DFT results

Within r2SCAN+rVV10, Mo3W4Te6S8 (R3) is found to have a net magnetic moment of 0.00 μB/atom.
TaTi2MgLiC2O3 (P3m1) was studied in r²SCAN, where its density equals 6.18 g/cm³, its energy above competing phases equals 50 meV/atom, its cohesive energy equals 6.49 eV/atom and its states at Fermi level equals 0.15 per eV per atom.
Ga2Sc2Sr3BaO10 (Ama2) was studied in r²SCAN, where its formation energy equals -3.04 eV/atom.
Within r2SCAN+U, V4Nb6O11 (P-3m1) is found to have a density of 6.54 g/cm³, an energy above competing phases of 53 meV/atom and a states at Fermi level of 0.05 per eV per atom.
chalcopyrite In0.5Ga0.5Sb was studied in r2SCAN with the gap of HSE06, with independent particles, where its film's extinction coefficient k at 365 nm equals 1.88 and its film's refractive index n at 365 nm equals 3.86.
Within r2SCAN+U, cupric oxide (Pbam) (temperature: 300) is found to have a share of the heat-carrying phonons' scattering that is by four-phonon collisions at 300 K by the Boltzmann equation in r2SCAN+U of 4.9 % and a free path beyond which half of the heat is carried at 300 K by the Boltzmann equation in r2SCAN+U of 72.1 nm.
a (102)-oriented WTa2Dy2CaN6 surface (Pnma) was studied in r²SCAN, where its surface energy equals 1.95 J/m2.
Within r²SCAN, zinc metasilicate (P21) is found to have a largest coupling of a longitudinal thickness vibration of 6.3 %, a largest longitudinal piezoelectric strain coefficient of 8.0 pC/N, a largest longitudinal piezoelectric stress coefficient of 0.61 C/m², a largest transverse coefficient e31,f of a clamped film of 0.53 C/m², a largest longitudinal piezoelectric voltage coefficient of 143.7 mV m/N and a largest harvesting figure e31,f²/ε of 5.3 GPa.